DFT results

We ran LDA on the (001) surface of Co2NiSi6 (Immm) (11.2 Å film) and found that its work function Φ is 5.16 eV.

When the (100) surface of SrGa4 (I4/mmm) (8.8 Å film) is calculated with PBE+D3(BJ), the work function Φ is 3.78 eV.

We ran PBEsol on the (100) surface plane of FeB-type HfSi (3.4 Å film) and found that its work function Φ is 3.26 eV.

When a two-dimensional (2D) nanosheet of Y4C4I3Br is calculated with PBEsol (remark: doubtful), the work function Φ is 4.43 eV.